Calculated properties

formula & symmetry & system & method & result \\
\hline
SrBi₂Al₂O₇ & R32 & - & PBEsol & formation energy -2.26 eV/atom \\
MgPt₆Cu & Fm-3m & - & HSE06 & lowest q = 0 optical phonon frequency ν_opt (minus sign if imaginary) 81.39 1/cm \\
Ba₂YO₃F & P4/nmm & - & r2SCAN+D3(BJ) & formation energy -3.52 eV/atom \\
ordered VMo₀.₇₅W₀.₂₅ & Fmmm & - & HSE06 & DOS near E_F (about ±0.4 eV) 0.727 states/eV per atom; maximum phonon frequency at Γ (simulation cell) 309.4 1/cm; alloy formation enthalpy from the Cmmm parent compounds VMo and VW 1.269 meV atom⁻¹ \\
CsAlSe₂ & C2/c & - & PBEsol & average volume per atom 33.2 Å^3/atom \\
PdSnS₄ & C2/m & - & HSE06+D3(BJ) & computed band gap 0.99 eV \\
TiMoCo₂ & Cmmm & - & PBEsol & average volume per atom 12.5 Å^3/atom \\
RbAgTe & P-6m2 & at the lattice parameters of CsAgTe & PBEsol & computed lowest direct bandgap 0.321 eV \\